First-principles data

With LAK on r2SCAN geometries, we obtain for an O atom (bonded to 1 In and 2 Ga; 3.12 Å from the defect) at an O vacancy holding two H (charge +2; as one H on metal and a hydroxyl; the missing O was bonded to 2 Ga and 1 Zn; nearest metals Ga at 1.8 Å, Ga at 1.9 Å, Zn at 2.5 Å, Zn at 3.9 Å and Ga at 3.9 Å) in non-crystalline InGaZnO4 (remark: such values missed their lab check; a learned potential made the glass) a ¹⁷O quadrupole coupling C_Q (eQV_zz/h) of 5.17 MHz.